Simulation summary

PdTeO<sub>3</sub> (P2<sub>1</sub>/m, no. 11), atomically thin sheet, 2 layers
functional: r2SCAN
effective mass of electrons: 1.41 mₑ

tavorite CoLiSO<sub>4</sub>F, H<sub>i</sub><sup>×</sup>, 32-atom cell
functional: PBEsol
total magnetic moment per cell: 11 μB
largest local magnetic moment (spin contribution): 2.434 μB

MnCsTe<sub>2</sub> (P-1, no. 2)
functional: LDA
largest local magnetic moment (spin contribution): 3.836 μB

Li<sub>2</sub>PtF<sub>6</sub> (lithium hexafluoroplatinate(IV)) (P4<sub>2</sub>/mnm, no. 136), V<sub>F</sub><sup>×</sup> (site 1 of 2), 36-atom cell, from the pure elements
functional: r2SCAN
E<sub>form</sub>: 3.45 eV

TaTiSr<sub>2</sub>O<sub>6</sub> (Fm-3m, no. 225), V<sub>Ti</sub><sup>×</sup>, 40-atom cell, from the pure elements
functional: SevenNet-l3i5 (machine-learned potential)
E<sub>form</sub>: 4.27 eV

(100)-oriented Y<sub>3</sub>CBi surface (P4/mbm, no. 127), 3.4 Å film
functional: PBEsol
work function Φ: 2.75 eV

Ti12AgIn3 (P4/mmm), Cd substituting for In (site 2 of 2), 1 in 6
functional: r2SCAN
unit-cell edge length a: 4.131 Å
c-axis length: 16.54 Å
mean dopant–neighbour distance over the 12 closest atoms: 2.930 Å
change in cell volume per atom: -0.175 %

Sn<sub>5</sub>NiY<sub>3</sub> (P-62m, no. 189)
functional: r2SCAN+rVV10
average volume per atom: 24.1 Å³/atom

coesite (silicon(IV) oxide), Re<sub>Si</sub> (site 2 of 2), 1 in 8
functional: PBEsol
remark: doubtful: the cell isn't fully relaxed
calculated maximum bandgap in the neighbourhood of the Fermi energy: 2.761 eV
calculated highest occupied to lowest unoccupied eigenvalue gap: 0.691 eV
expt.: undoped SiO2 (amorphous): band gap 9.1 eV

(100)-oriented Sn<sub>4</sub>FeMn surface (I422, no. 97), 9.7 Å film
functional: LDA
density of states within about 0.2 eV of the Fermi energy: 0.937 states/eV per atom
spin polarisation in the vicinity of the Fermi level: -28.42 %
largest local magnetic moment (spin contribution): 2.804 μB

Au<sub>8</sub>Pd, thin (110)-oriented layer, about 12 Å thick ({100} on the underlying cubic axes)
functional: HSE06
work function Φ: 5.05 eV

CsIrS2 (P63/mmc)
functional: PBEsol
formation energy from the elements: -0.75 eV atom⁻¹

NaMnCl<sub>3</sub> (sodium manganese trichloride) (R-3, no. 148), Cl<sub>i</sub><sup>×</sup>, 30-atom cell, from the pure elements
functional: HSE06
remark: doubtful: it includes the strain energy of another functional's geometry
E<sub>form</sub>: 1.68 eV

PtKRbTe<sub>2</sub> (Imm2, no. 44)
functional: HSE06
calculated band gap: 1.62 eV

β-cobalt(II) pyroarsenate
functional: r2SCAN+rVV10
remark: doubtful
directional harmonic mean hole mass ⟨1/m<sub>h</sub>*⟩⁻¹: 4.700 mₑ

Hg<sub>3</sub>Tl<sub>2</sub>Se<sub>4</sub> (C2/c, no. 15), Mg<sub>Tl</sub>, 1 in 8
functional: LDA
remark: doubtful: it includes the strain energy of another functional's geometry
energy of substitution: -0.37 eV